[DD-r2SCANH] C2H3N [P21/c], at 1.5 GPa: calculated VBM–CBM gap = 10.29 eV
[DFT (PBEsol)] tetragonal TiSiP [P4/nmm], uniaxial strain ∥ [110]: +1%: calculated VBM–CBM gap = 0.00 eV
[revM06] triclinic C24H15F6O8NS8 [P-1]: calculated VBM–CBM gap = 1.97 eV
[r2SCAN+rVV10] hexagonal AlMo2N [P63/mmc], ε_biax = -1% in the (11-20) plane: calculated VBM–CBM gap = 0.00 eV
[HSE12s] tetragonal Al4In2CdLa [P4/mmm], uniaxial strain ∥ [110]: +1.5%: calculated VBM–CBM gap = 0.00 eV
[hybrid DFT (HSE06)] cubic Tl3Pu [Pm-3m], (111) in-plane biaxial strain of +4.5%, no out-of-plane cell relaxation: calculated VBM–CBM gap = 0.00 eV
[DFT (r2SCAN)] CoAsS [Pmn21] (remark: doubtful: the gap is so narrow that the bands may be crossed or inverted): calculated VBM–CBM gap = 0.04 eV; vs experiment: CoAsS (cobaltite, Pca21): band gap = 0.5 eV
[DFT (r2SCAN)] orthorhombic AlLu2Si2 [Immm]: calculated VBM–CBM gap = 0.00 eV